Computed values

An ordered monolayer of the carboxylic acid C9H18O2 (R-COOH → RCOO* + H*, R = octyl, H* on a surface anion) on clean hexagonal La2O3(0001) slab (3.74 molecules per nm², 2 per cell) was studied in rev-vdW-DF2 (remark: this kind of calculation missed its lab check; includes a rearrangement of the surface), where its monolayer thickness (top atom of the uncoated surface to top atom of the molecules, excluding H) equals 8.2 angstrom.

The band of the antisymmetric deformation of CH3 bonded to Al (2 modes per cell) at the reacting site after the step AlMe3 → AlMe2* + Me* on bare Ru(0001) (1.0 nm² cell) was studied in r2SCAN+rVV10 (remark: not checked against measurements; the product may have lower forms), where its IR band intensity per simulation cell (electric field along the surface normal) equals 0.2 km/mol.

Within HSE06 ΔSCF on r2SCAN geometries, a Ga atom (neighbours O at 1.85, 1.86, 1.92 and 1.96 Å; nearest metal Ga at 3.03 Å; 3.26 Å from the defect) at interstitial H (charge +1; as a hydroxyl; nearest metals Ga at 2.4 Å, Ga at 2.5 Å, Ga at 2.8 Å, Ga at 3.0 Å and Ga at 3.1 Å) in amorphous Ga2O3 (remark: not checked against measurements; a learned potential made the glass; includes a lasting rearrangement of the glass; without the cell's charged background, about 0.2 eV higher per unit of positive charge) is found to have a ΔE_B(Ga 2p) with respect to the pristine-film Ga average of 0.36 eV.

gaseous Hf(SiCl3)(NMe2)2 (name: bis(dimethylamido)(trichlorosilyl)hafnium) was studied in ωB97M-V//ωB97X-D3(BJ) (remark: not checked against measurements; a ground state's spin is unsure), where its AEA equals 1.04 eV.

Within HSE06 on r2SCAN geometries, an O atom (bonded to 2 In, 1 Ga and 1 Zn; 3.29 Å from the defect) at an O vacancy holding one H (charge -1; as H on metal; the missing O was bonded to 3 In and 1 Ga; nearest metals Ga at 2.0 Å, In at 2.3 Å, In at 2.3 Å, In at 2.4 Å and Ga at 2.8 Å) in amorphous In-Ga-Zn oxide (In:Ga:Zn = 2:3:1) (remark: such values missed their lab check; a learned potential made the glass; it may ionize in a larger cell; metals trap two of the electrons, and in HSE06 such forms are almost never as stable as charge +1; includes a lasting rearrangement of the glass) is found to have a ¹⁷O quadrupolar coupling constant C_Q of -4.36 MHz.

the gas-phase reaction CH3CH2NCH2 → C2H5 + CH2N was studied in rev-vdW-DF2//PBE0-D3(BJ), where its Δ_rH(298 K) equals 302.8 kJ/mol.

The reaction Al(CF3COO)2* + F* → Al vacancy + AlF(CF3COO)2(g) at a top Al atom (originally bonded to 3 O and 3 F) on fluorinated α-Al2O3(0001), with 15.3 F per nm² (1.37 nm² cell) was studied in rev-vdW-DF2//r2SCAN+rVV10 (remark: not checked against measurements; a state may be metastable), where its E_des of the etch product equals 2.18 eV.

the Ir(111)/Pca2_1-Hf0.5Zr0.5O2(111)/Ir(111) junction in short circuit (6 cation planes thick, ordered alloy, fcc Ir strained to fit the film, abrupt single-domain model, polarization counted from cubic fluorite, with 1/2 O added and 1/2 H added for each outermost cation at its top interface, polarized toward the top interface, planes counted from the interface that the polarization points away from) was studied in r2SCAN+rVV10 (remark: not checked against measurements), where its average cation charge from Bader analysis in cation layer 1 equals 2.61 e, its average cation charge from Bader analysis in cation layer 2 equals 2.67 e, its average cation charge from Bader analysis in cation layer 3 equals 2.67 e, its average cation charge from Bader analysis in cation layer 4 equals 2.67 e, its average cation charge from Bader analysis in cation layer 5 equals 2.67 e and its average cation charge from Bader analysis in cation layer 6 equals 2.63 e.

Within ωB97M-V//r2SCAN+rVV10, WF6 adsorbed on AlN(10-10), with one NH2 on each top Al and one H on each top N (coverage 1.08 per nm², reacted: split into WNH2F5 (with NH2 from the surface, on N) and F (on Al), 1 W-F bond opened) (remark: not checked against measurements; other products may be lower) is found to have a reaction energy for chemisorption from the gas, with reaction at the surface (negative = exothermic) of -1.93 eV.

Within r2SCAN with semicore states, an O atom (bonded to 4 In at 2.11 to 2.35 Å) in amorphous InGaZnO_x (In/Ga/Zn molar ratio 10/1/1) (defect-free, quenched sample 7) (remark: such values missed their lab check; a learned potential made the glass; the sign means little, as η is near 1) is found to have a ¹⁷O quadrupolar coupling constant C_Q of -2.40 MHz.

Within PBE0-D3(BJ)/SMD//B3LYP-D4 with no outer waters, the aqueous conversion of [Mn(SO4)(H2O)5]⁺ (octahedral, quintet, ligand bound by 1 sulfuryl O) to [Mn(SO4)(H2O)4]⁺ (octahedral, quintet, ligand bound by 2 sulfuryl O) (balanced by liquid water; ligand, in any protonation state: sulfate) (remark: not checked against measurements) is found to have a standard Gibbs energy difference (products − reactants) at 25 °C of -2.3 kJ/mol.

the displacement of 3 H2O from aqueous [VO(H2O)5]²⁺ by C6H5O7³⁻ to form [VO(C6H5O7)(H2O)2]⁻ (ligand, in any protonation state: citrate) was studied in r2SCAN-D4/SMD//B3LYP-D4 with no outer waters (remark: the same calculation in ωB97M-V/SMD missed its lab check; the method's mean absolute error on like measurements is 10.1 log units), where its log10 of the complex formation constant at 25 °C equals 32.2.

Within hybrid DFT (HSE06), a Si atom (bonded to 3 N at 1.70 to 1.74 Å and 1 Br at 2.20 Å; bonded to the added Br; 2.0 Å into the amorphous Si3N4 from the interface) at a Si dangling bond (backed by three N) with added Br (charge 0; 2.6 Å into the amorphous Si3N4 from the interface) in a stack of SiO2 film on Si3N4 (remark: one small model of the interface) is found to have an IAO-derived net atomic charge q(Si) in the ground state of 1.35 e.

Within HISS + one-dimensional multiphonon theory with HSE06 coupling, a Ni interstitial defect in monoclinic hafnium oxide (net spin 1 μB at charge +1 and 0 μB at charge 0) (remark: a lower electronic state was found; one vibration describes it poorly; other routes probably dominate; such values missed their lab check badly, and real capture can be far faster) is found to have an electron capture cross section by direct multiphonon emission at 300 K for the defect in charge state +1 of 3.3e-19 cm².

cleavage of SiH2(SiH3)-H at the Si-H bond by F⁻ in the presence of NH4⁺ in aqueous solution, as a model of silicon (3 further explicit waters, etchant at 1 mol/L, its parts already together, associative path) was studied in DLPNO-CCSD(T)/CBS//B3LYP-D4 plus ωB97M-V/SMD solvation (remark: this method missed its lab check), where its effective activation Gibbs energy at 25 °C (maximum rise above the lowest preceding minimum, reactants included) equals 98.8 kJ/mol and its decadic logarithm of the Eyring–Polanyi rate per bond in s⁻¹ at 25 °C with the pre-formed etchant complex at 1 mol dm⁻³ equals -4.5.

An H atom (neighbours Ga at 1.51 Å (which has 3 O), In at 2.17 Å (6 O); nearest O at 2.13 and 2.40 Å) at an O vacancy with one H 3.3 Å away (charge 0; as H on metal; the missing O was bonded to 3 Ga; the metals nearest to the vacant site are Ga at 1.4 Å, Ga at 1.8 Å, Ga at 2.2 Å, Ga at 3.2 Å and Ga at 3.6 Å) in a-InGaO (In:Ga = 1:5) was studied in HSE06 on r2SCAN geometries (remark: a learned potential made the glass; this form is never the stable one in HSE06), where its atomic s spin population ρ_s in the PAW sphere equals 0.002 electrons.

the reaction NiCp2* → Ni(Cp)* + (Cp)* on Ni(111) was studied in harmonic transition-state theory on RPBE//rev-vdW-DF2 (remark: the path may rise further; only an estimate, as no saddle converged), where its log10 of the forward rate constant in s⁻¹ at 200 °C equals 5.3, its log10 of the forward rate constant in s⁻¹ at 300 °C equals 6.4, its log10 of the forward rate constant in s⁻¹ at 400 °C equals 7.2, its log10 of the backward rate constant in site⁻¹ s⁻¹ at 300 °C and unit coverages equals -6.3 and its log10 of the reactive sticking probability at 300 °C equals -11.4.

1L PbSnSSe (SnS-type, top Sn/S, bottom Pb/Se) (relaxed from a polar start) was studied in DFT (PBEsol) (remark: not checked against measurements), where its calculated band gap equals 1.17 eV.

Within LDA on r2SCAN+rVV10 geometries, a shorted capacitor of tetragonal (P42/nmc) ZrO2 (100) between O-ended RuO2(100) electrodes (8 cation planes thick, clamped to the polar phase's lattice, pseudocubic indices, fourfold axis in the plane along the polar phase's long axis, rutile RuO2 strained to fit the film, single domain) (remark: the same calculation in HSE06 missed its lab check; an electrode reconstructed; an interface reacted; sensitive to spin) is found to have an interfacial E_C − E_F (top and bottom average) of 2.21 eV and a hole barrier height averaged over both interfaces of 1.77 eV.

atomic H adsorbed on Ni/Si-terminated NiSi(111) precovered with 2.6 H per nm² (1.16 nm² cell) was studied in rev-vdW-DF2, where its Bader charge on the adsorbate (net) equals -0.63 e, its work-function difference between the surface with and without the adsorbate equals 0.00 eV and its harmonic ν_max of the adsorbate equals 2012 1/cm.

Within DFT (PBEsol), cubic zinc-blende ZnS with 4.17% of the cations substituted by Ca (stress-free, one quasi-random Zn46Ca2S48 cell) (remark: not checked against measurements) is found to have a cell parameter a of 5.391 angstrom.

NaTaO3 (perovskite) ((111) film at -2% biaxial strain, space group P21/c) was studied in HSE06 on r2SCAN+rVV10 geometries (remark: not checked against measurements), where its calculated band gap equals 4.41 eV.

The complex formed by a Zn-on-Ga substitution and a S-on-P substitution in GaP (gallium phosphide) (charge 0, atom: P with 1 Zn at 2.33 Å and 3 Ga at 2.33 to 2.35 Å, 2.3 Å from the defect) was studied in r2SCAN ΔSCF (remark: such values missed their lab check, which had only other elements; one k-point can split like atoms by about 0.3 eV), where its change in phosphorus 2p binding energy from its perfect-crystal value equals -0.30 eV, its initial-state component of the phosphorus 2p XPS chemical shift, referenced to the defect-free host equals -0.34 eV and its screening contribution to the P 2p binding-energy shift with respect to the pristine crystal equals 0.04 eV.

P on Si's site near Si on Co's site in CoSi (space group P213) was studied in DFT (r2SCAN) (remark: another form has nearly the same energy), where its ΔV_rel, 216-site supercell equals 5.2 Å^3, its nearest defect atom–Co distance equals 2.21 angstrom and its Bader charge of the P defect atom equals -0.45 e.

An O atom (bonded to 2 In, 1 Ga and 1 Zn; 2.52 Å from the defect) at interstitial H (charge -1; as H on metal; nearest metals Ga at 1.7 Å, In at 1.8 Å, Zn at 3.0 Å, In at 3.0 Å and Zn at 3.1 Å) in amorphous In-Ga-Zn oxide (In:Ga:Zn = 2:1:2) was studied in DFT (r2SCAN) (remark: not checked against measurements; a learned potential made the glass; usually not the lowest form at this charge; includes a lasting rearrangement of the glass; without the cell's charged background, about 0.2 eV higher per unit of positive charge; with the core hole its sign may differ), where its O 1s XPS binding energy shift (initial-state approximation) referenced to the mean of all O sites in the defect-free film equals 0.08 eV and its O 1s binding energy shift in the initial-state approximation, relative to the same atom without the defect equals 0.24 eV.

Within rev-vdW-DF2, Mn ad-cluster of 6 atoms on a freestanding MoS2 sheet one layer thick, lacking one in 16 of its top S atoms (lowest form found, unreacted with the surface) (remark: the same calculation in r2SCAN+rVV10 missed its lab check; each separated part has a vacancy of its own; rests on an intact structure that is metastable against reacting with the surface) is found to have a detachment energy of one atom to an isolated adatom of -1.01 eV and a fragmentation energy into adsorbed clusters of 3 and 3 atoms of 0.04 eV.

Within PW6B95-D3(BJ)//ωB97X-D3(BJ), the product complex of the gas-phase ligand exchange SiH2ClCH3 + Al(CH3)3 → SiH2(CH3)2 + Al(CH3)2Cl (singlet) (remark: not checked against measurements) is found to have a 298 K enthalpy referenced to the isolated reactants of -110.7 kJ/mol.

the gas-phase dissociative ionization e⁻ + LaCl3(NMe3) → LaCl2(NMe3)⁺ + Cl + 2 e⁻ was studied in B2GP-PLYP-D3(BJ)//ωB97X-D3(BJ) (remark: not checked against measurements), where its thermochemical onset at 0 K equals 10.63 eV.

Within rev-vdW-DF2, AlHCl on the (101) face of Al/Cu-terminated θ-CuAl2 is found to have a shortest Al-Cu distance (adsorbate Al, surface Cu) of 2.38 angstrom, a d_min(Al_ads-Al_surf) of 2.74 angstrom, a shortest H-Al distance (adsorbate H, surface Al) of 1.80 angstrom, a d(Al–Cl) in the adsorbate of 2.12 angstrom and a d(Al–H) in the adsorbate of 1.70 angstrom.

Randomly placed Ru atoms on Mo sites in Mo (molybdenum) (space group Im-3m) (12.0 per 100 lattice sites, atoms at rest, averaged over directions) was studied in r2SCAN + Kubo-Greenwood on PBEsol geometries, where its electrical resistivity in the T → 0 limit equals 25.5 micro-ohm cm and its ratio of residual resistivity ρ_0 to defect content equals 2.1 μΩ cm per % of sites.

Within transition-state theory on r2SCAN+rVV10, a single W adatom on Ta(100) (remark: this method missed its lab check on barriers) is found to have a Γ_hop per path in the easiest direction at 25 °C of 1.3e-13 s⁻¹, a Γ_hop per path in the easiest direction at 100 °C of 1.6e-08 s⁻¹, a Γ_hop per path in the easiest direction at 250 °C of 0.010 s⁻¹ and a Γ_hop per path in the easiest direction at 400 °C of 17 s⁻¹.

The complex formed by a Ga-on-Mg substitution and a F-on-O substitution in MgO (magnesium oxide) (charge 0) was studied in DFT (r2SCAN) (remark: such values missed their lab check), where its initial-state chemical shift of the O 1s binding energy with respect to the defect-free host, averaged over 4 atoms located 2.6 Å from the center of the defect equals -0.27 eV, its initial-state O 1s core-level binding energy shift relative to the pristine crystal for an atom 3.4 Å from the defect center equals 0.43 eV and its initial-state chemical shift of the O 1s binding energy with respect to the defect-free host, averaged over 4 atoms located 3.6 Å from the center of the defect equals -0.01 eV.